Task: estimate the DFT (PBEsol) result for polar orthorhombic (Pca21) Hf0.75Zr0.25O2 with Ti on 6.25% of the cation sites (stress-free, one quasi-random Hf23Zr7Ti2O64 cell, uniform polarization reversal with the polar and spacer layers swapping roles) (remark: not checked against measurements; another path to the same state is lower).
Answer: energy barrier for polarization reversal 72.2 meV per formula unit

Q: What does DFT (PBEsol) give for the polar Pca2₁ phase of HfO₂ with 12.5 cat.% Ce ((111) film at 0% biaxial strain, one quasi-random Hf28Ce4O64 cell, uniform polarization reversal with the polar and spacer layers swapping roles) (remark: not checked against measurements; another path to the same state is lower)?
A: The energy barrier for polarization reversal is 69.9 meV per formula unit.

Task: estimate the r2SCAN meta-GGA result for wurtzite AlN alloyed with Sr and Hf at 4.17% and 4.17% of the cation sites, respectively (stress-free, one quasi-random Al44Sr2Hf2N48 cell, lowest unconstrained path found for polarization reversal in 48 formula units) (remark: not checked against measurements).
Answer: energy barrier for polarization reversal 74.1 meV per formula unit

Q: What does DFT (PBEsol) give for the polar Pca2₁ phase of HfO₂ with 12.5 cat.% Ti ((001) film at -2% biaxial strain, one quasi-random Hf28Ti4O64 cell, lowest unconstrained path found for polarization reversal in 32 formula units) (remark: not checked against measurements; the path passes a structure below both polar states)?
A: The energy barrier for polarization reversal is 21.0 meV per formula unit.

Q: What does r2SCAN meta-GGA give for polar orthorhombic HfO₂ (space group Pca2_1) with 6.25% of the cations replaced by Gd and 3.12% of the anions replaced by F (stress-free, one quasi-random Hf30Gd2O62F2 cell, uniform polarization reversal through the tetragonal structure) (remark: not checked against measurements; the tetragonal structure is distorted)?
A: The energy barrier for polarization reversal is 72.3 meV per formula unit, the energy of the switched state referenced to the as-built state, dopants staying on the same sites is 6.6 meV per formula unit and the ½ΔP on switching, c-axis component is 48.1 μC cm⁻².

Task: estimate the r2SCAN meta-GGA result for wurtzite AlN with Zn on 16.7% of the cation sites and Ti on 16.7% of the cation sites ((0001) film at -2% biaxial strain, one quasi-random Al32Zn8Ti8N48 cell, uniform polarization reversal through the layered hexagonal structure) (remark: not checked against measurements).
Answer: energy barrier for polarization reversal 483.3 meV per formula unit, energy of the switched state referenced to the as-built state, dopants staying on the same sites -2.0 meV per formula unit and ½ΔP on switching, c-axis component 138.4 μC cm⁻²

Q: What does DFT (PBEsol) give for wurtzite GaN alloyed with Ca and Ge at 25% and 25% of the cation sites, respectively (stress-free, one quasi-random Ga24Ca12Ge12N48 cell, lowest unconstrained path found for polarization reversal in 48 formula units) (remark: not checked against measurements)?
A: The energy barrier for polarization reversal is 58.5 meV per formula unit.

Q: What does DFT (PBEsol) give for Hf₀.₅Zr₀.₅O₂:Zn (Pca2₁, 3.12% cation-site substitution, 1.56% of O sites vacant for charge balance) ((111) film at +2% biaxial strain, one quasi-random Zr16Hf15ZnO63 cell, uniform polarization reversal through the tetragonal structure) (remark: not checked against measurements; the tetragonal structure is distorted)?
A: The energy barrier for polarization reversal is 30.0 meV per formula unit, the energy of the switched state referenced to the as-built state, dopants staying on the same sites is 4.6 meV per formula unit and the ½ΔP on switching, c-axis component is 44.4 μC cm⁻².

Q: What does HSE06 on r2SCAN+rVV10 geometries give for polar orthorhombic (Pca21) Hf0.5Zr0.5O2 with Sn on 6.25% of the cation sites ((111) film at 0% biaxial strain, one quasi-random Hf15Zr15Sn2O64 cell, lowest unconstrained path found for polarization reversal in 32 formula units) (remark: not checked against measurements)?
A: The energy barrier for polarization reversal is 51.5 meV per formula unit.

Q: What does r2SCAN meta-GGA give for wurtzite-type ZnO containing Y at 4.17% of cation sites and charge-balancing cation vacancies at 2.08% of cation sites (stress-free, one quasi-random Zn45Y2O48 cell, uniform polarization reversal through the layered hexagonal structure) (remark: not checked against measurements; includes an atom's hop to another site)?
A: The energy barrier for polarization reversal is 122.4 meV per formula unit and the energy of the switched state referenced to the as-built state, dopants staying on the same sites is 2.8 meV per formula unit.

Q: What does DFT (PBEsol) give for ferroelectric orthorhombic Hf₀.₅Zr₀.₅O₂ (space group Pca21) with 1.56% of the anion sites occupied by Se (stress-free, one quasi-random Hf16Zr16O63Se cell, uniform polarization reversal with the polar and spacer layers swapping roles) (remark: not checked against measurements; another path to the same state is lower)?
A: The energy barrier for polarization reversal is 84.8 meV per formula unit.

Task: estimate the r2SCAN meta-GGA result for Hf₀.₅Zr₀.₅O₂ (polar orthorhombic, Pca2_1) co-doped with Al on 6.25% and Ti on 3.12% of cation sites, with charge-compensating vacancies on 1.56% of the O sublattice (stress-free, one quasi-random Zr15Hf14Al2TiO63 cell, uniform polarization reversal through the tetragonal structure) (remark: not checked against measurements; the tetragonal structure is distorted).
Answer: energy barrier for polarization reversal 53.1 meV per formula unit, energy of the switched state referenced to the as-built state, dopants staying on the same sites 42.8 meV per formula unit and ½ΔP on switching, c-axis component 39.5 μC cm⁻²